DFT results

- tetragonal AuYTe2 [P-421m, No. 113], temperature: 600, bands: hse06, carriers: holes, doping: 19: AMSET without the carriers' screening of phonons (r2SCAN's bands fitted to HSE06's, with spin-orbit coupling) AMSET hole drift mobility at T = 600 K 70 cm²/(V s), hole drift mobility along the second-best axis at T = 600 K from AMSET 77 cm²/(V s), fraction of hole scattering due to polar phonons in the pure crystal at 600 K 96 %, hole POP scattering rate at 600 K (undoped crystal) 75.6 per ps, hole drift mobility μ computed using AMSET at a carrier density of 10¹⁹ cm⁻³ and 600 K 58 cm²/(V s), p-type conductivity at p = 10¹⁹ cm⁻³ and 600 K (AMSET) 92 S/cm
- tetragonal AlInAg2Te4 [I-4, No. 82], temperature: 600, bands: hse06, carriers: holes, doping: 19: AMSET without the carriers' screening of phonons (r2SCAN's bands fitted to HSE06's, with spin-orbit coupling) AMSET hole drift mobility at T = 600 K 31 cm²/(V s), hole drift mobility along the second-best axis at T = 600 K from AMSET 29 cm²/(V s), fraction of hole scattering due to polar phonons in the pure crystal at 600 K 92 %, hole POP scattering rate at 600 K (undoped crystal) 85.7 per ps, hole drift mobility μ computed using AMSET at a carrier density of 10¹⁹ cm⁻³ and 600 K 25 cm²/(V s), p-type conductivity at p = 10¹⁹ cm⁻³ and 600 K (AMSET) 39 S/cm
- rhombohedral GeAsTe3 [R-3, No. 148], temperature: 600, bands: hse06, carriers: holes, doping: 19: AMSET without the carriers' screening of phonons (r2SCAN's bands fitted to HSE06's, with spin-orbit coupling) AMSET hole drift mobility at T = 600 K 14 cm²/(V s), hole drift mobility along the second-best axis at T = 600 K from AMSET 13 cm²/(V s), fraction of hole scattering due to polar phonons in the pure crystal at 600 K 96 %, hole POP scattering rate at 600 K (undoped crystal) 139.8 per ps, hole drift mobility μ computed using AMSET at a carrier density of 10¹⁹ cm⁻³ and 600 K 13 cm²/(V s), p-type conductivity at p = 10¹⁹ cm⁻³ and 600 K (AMSET) 21 S/cm
- AuAlSnTe4 [I-4], temperature: 600, bands: hse06, carriers: holes, doping: 19: AMSET without the carriers' screening of phonons (r2SCAN's bands fitted to HSE06's, with spin-orbit coupling) AMSET hole drift mobility at T = 600 K 43 cm²/(V s), hole drift mobility along the second-best axis at T = 600 K from AMSET 42 cm²/(V s), fraction of hole scattering due to polar phonons in the pure crystal at 600 K 89 %, hole POP scattering rate at 600 K (undoped crystal) 60.5 per ps, hole drift mobility μ computed using AMSET at a carrier density of 10¹⁹ cm⁻³ and 600 K 36 cm²/(V s), p-type conductivity at p = 10¹⁹ cm⁻³ and 600 K (AMSET) 57 S/cm
- cubic Bi3LuSr3 [P213, No. 198], temperature: 600, bands: hse06, carriers: holes, doping: 19: AMSET without the carriers' screening of phonons (r2SCAN's bands fitted to HSE06's, with spin-orbit coupling) AMSET hole drift mobility at T = 600 K 91 cm²/(V s), hole drift mobility along the second-best axis at T = 600 K from AMSET 91 cm²/(V s), fraction of hole scattering due to polar phonons in the pure crystal at 600 K 98 %, hole POP scattering rate at 600 K (undoped crystal) 85.5 per ps, hole drift mobility μ computed using AMSET at a carrier density of 10¹⁹ cm⁻³ and 600 K 83 cm²/(V s), p-type conductivity at p = 10¹⁹ cm⁻³ and 600 K (AMSET) 134 S/cm
- SrPb4Se5 [I4/m], temperature: 600, bands: hse06, carriers: holes, doping: 19: AMSET without the carriers' screening of phonons (r2SCAN's bands fitted to HSE06's, with spin-orbit coupling) AMSET hole drift mobility at T = 600 K 19 cm²/(V s), hole drift mobility along the second-best axis at T = 600 K from AMSET 13 cm²/(V s), fraction of hole scattering due to polar phonons in the pure crystal at 600 K 97 %, hole POP scattering rate at 600 K (undoped crystal) 225.0 per ps, hole drift mobility μ computed using AMSET at a carrier density of 10¹⁹ cm⁻³ and 600 K 18 cm²/(V s), p-type conductivity at p = 10¹⁹ cm⁻³ and 600 K (AMSET) 29 S/cm
- tetragonal La2CaTe4 [I-42d, No. 122]: AMSET without the carriers' screening of phonons (r2SCAN's bands fitted to HSE06's, with spin-orbit coupling) AMSET hole drift mobility at T = 600 K 12 cm²/(V s), maximum p-type power factor at 600 K from AMSET 7.2 μW/(cm K²), Seebeck coefficient calculated with AMSET at 600 K and a hole concentration of 10¹⁹ cm⁻³ 372 μV K⁻¹, ZT_max (p-type, T = 600 K, κ_ph assumed) 0.32, hole drift mobility along the second-best axis at T = 600 K from AMSET 16 cm²/(V s), hole POP scattering rate at 600 K (undoped crystal) 208.1 per ps
- tetragonal AlGaAuCuTe4 [I-4, No. 82], temperature: 600, bands: hse06, carriers: holes, doping: 19: AMSET without the carriers' screening of phonons (r2SCAN's bands fitted to HSE06's, with spin-orbit coupling) AMSET hole drift mobility at T = 600 K 66 cm²/(V s), hole drift mobility along the second-best axis at T = 600 K from AMSET 62 cm²/(V s), fraction of hole scattering due to polar phonons in the pure crystal at 600 K 93 %, hole POP scattering rate at 600 K (undoped crystal) 47.0 per ps, hole drift mobility μ computed using AMSET at a carrier density of 10¹⁹ cm⁻³ and 600 K 51 cm²/(V s), p-type conductivity at p = 10¹⁹ cm⁻³ and 600 K (AMSET) 82 S/cm
- monoclinic ScSbTe3 [C2/c, No. 15], temperature: 600, bands: hse06, carriers: holes, doping: 19: AMSET without the carriers' screening of phonons (r2SCAN's bands fitted to HSE06's, with spin-orbit coupling) AMSET hole drift mobility at T = 600 K 11 cm²/(V s), hole drift mobility along the second-best axis at T = 600 K from AMSET 11 cm²/(V s), fraction of hole scattering due to polar phonons in the pure crystal at 600 K 95 %, hole POP scattering rate at 600 K (undoped crystal) 144.1 per ps, hole drift mobility μ computed using AMSET at a carrier density of 10¹⁹ cm⁻³ and 600 K 10 cm²/(V s), p-type conductivity at p = 10¹⁹ cm⁻³ and 600 K (AMSET) 16 S/cm
- trigonal InGeTe3 [P-31m, No. 162]: AMSET without the carriers' screening of phonons (r2SCAN's bands fitted to HSE06's, with spin-orbit coupling) AMSET hole drift mobility at T = 600 K 57 cm²/(V s), maximum p-type power factor at 600 K from AMSET 15.0 μW/(cm K²), Seebeck coefficient calculated with AMSET at 600 K and a hole concentration of 10¹⁹ cm⁻³ 300 μV K⁻¹, ZT_max (p-type, T = 600 K, κ_ph assumed) 0.47, hole drift mobility along the second-best axis at T = 600 K from AMSET 79 cm²/(V s), hole POP scattering rate at 600 K (undoped crystal) 79.2 per ps
- tetragonal NiBi2O4 [P4/ncc, No. 130], temperature: 600, bands: hse06, carriers: holes, doping: 19: AMSET without the carriers' screening of phonons (r2SCAN's bands fitted to HSE06's, with spin-orbit coupling) AMSET hole drift mobility at T = 600 K 2 cm²/(V s), hole drift mobility along the second-best axis at T = 600 K from AMSET 0.0 cm²/(V s), fraction of hole scattering due to polar phonons in the pure crystal at 600 K 88 %, hole POP scattering rate at 600 K (undoped crystal) 463.0 per ps, hole drift mobility μ computed using AMSET at a carrier density of 10¹⁹ cm⁻³ and 600 K 1 cm²/(V s), p-type conductivity at p = 10¹⁹ cm⁻³ and 600 K (AMSET) 2 S/cm
- Zn2AuGaTe4 [I-42m], temperature: 600, bands: hse06, carriers: holes, doping: 19: AMSET without the carriers' screening of phonons (r2SCAN's bands fitted to HSE06's, with spin-orbit coupling) AMSET hole drift mobility at T = 600 K 63 cm²/(V s), hole drift mobility along the second-best axis at T = 600 K from AMSET 62 cm²/(V s), fraction of hole scattering due to polar phonons in the pure crystal at 600 K 91 %, hole POP scattering rate at 600 K (undoped crystal) 54.4 per ps, hole drift mobility μ computed using AMSET at a carrier density of 10¹⁹ cm⁻³ and 600 K 50 cm²/(V s), p-type conductivity at p = 10¹⁹ cm⁻³ and 600 K (AMSET) 80 S/cm
- tetragonal TaCuAg2Te4 [P-42m, No. 111], temperature: 600, bands: hse06, carriers: holes, doping: 19: AMSET without the carriers' screening of phonons (r2SCAN's bands fitted to HSE06's, with spin-orbit coupling) AMSET hole drift mobility at T = 600 K 56 cm²/(V s), hole drift mobility along the second-best axis at T = 600 K from AMSET 69 cm²/(V s), fraction of hole scattering due to polar phonons in the pure crystal at 600 K 87 %, hole POP scattering rate at 600 K (undoped crystal) 39.4 per ps, hole drift mobility μ computed using AMSET at a carrier density of 10¹⁹ cm⁻³ and 600 K 35 cm²/(V s), p-type conductivity at p = 10¹⁹ cm⁻³ and 600 K (AMSET) 56 S/cm
- tetragonal HgAsP [P41212, No. 92], temperature: 600, bands: hse06, carriers: holes, doping: 19: AMSET without the carriers' screening of phonons (r2SCAN's bands fitted to HSE06's, with spin-orbit coupling) AMSET hole drift mobility at T = 600 K 44 cm²/(V s), hole drift mobility along the second-best axis at T = 600 K from AMSET 31 cm²/(V s), fraction of hole scattering due to polar phonons in the pure crystal at 600 K 95 %, hole POP scattering rate at 600 K (undoped crystal) 87.5 per ps, hole drift mobility μ computed using AMSET at a carrier density of 10¹⁹ cm⁻³ and 600 K 39 cm²/(V s), p-type conductivity at p = 10¹⁹ cm⁻³ and 600 K (AMSET) 63 S/cm
- tetragonal HgAg2SiTe4 [I-4, No. 82], temperature: 600, bands: hse06, carriers: holes, doping: 19: AMSET without the carriers' screening of phonons (r2SCAN's bands fitted to HSE06's, with spin-orbit coupling) AMSET hole drift mobility at T = 600 K 24 cm²/(V s), hole drift mobility along the second-best axis at T = 600 K from AMSET 22 cm²/(V s), fraction of hole scattering due to polar phonons in the pure crystal at 600 K 93 %, hole POP scattering rate at 600 K (undoped crystal) 111.7 per ps, hole drift mobility μ computed using AMSET at a carrier density of 10¹⁹ cm⁻³ and 600 K 22 cm²/(V s), p-type conductivity at p = 10¹⁹ cm⁻³ and 600 K (AMSET) 36 S/cm
- monoclinic TaCu2TlTe4 [C2, No. 5], temperature: 600, bands: hse06, carriers: holes, doping: 19: AMSET (r2SCAN's bands fitted to HSE06's, with spin-orbit coupling) AMSET hole drift mobility at T = 600 K 6 cm²/(V s), hole drift mobility along the second-best axis at T = 600 K from AMSET 7 cm²/(V s), fraction of hole scattering due to polar phonons in the pure crystal at 600 K 98 %, hole POP scattering rate at 600 K (undoped crystal) 284.5 per ps, hole drift mobility μ computed using AMSET at a carrier density of 10¹⁹ cm⁻³ and 600 K 14 cm²/(V s), p-type conductivity at p = 10¹⁹ cm⁻³ and 600 K (AMSET) 22 S/cm